With rev-vdW-DF2, we obtain for CH3N(C)CH2CNCH adsorbed on the Co (0001) facet a nearest surface Co distance from adsorbate C of 1.83 Å, a nearest surface Co distance from adsorbate N of 2.20 Å, a largest C-N bond length inside the adsorbate of 1.46 Å, a length of the C–C bond in the adsorbed state of 1.52 Å and a C-H bond length of the adsorbed species of 1.14 Å.
With rev-vdW-DF2, we obtain for CH3CH(CH2)NCH adsorbed on Al/Co-terminated CoAl(110) a nearest surface Co distance from adsorbate C of 1.92 Å, a nearest surface Al distance from adsorbate C of 2.14 Å, a nearest surface Al distance from adsorbate N of 1.90 Å, a nearest surface Co distance from adsorbate N of 2.00 Å, a largest C-N bond length inside the adsorbate of 1.48 Å and a r_max(C–C), adsorbate-internal bonds of 1.55 Å.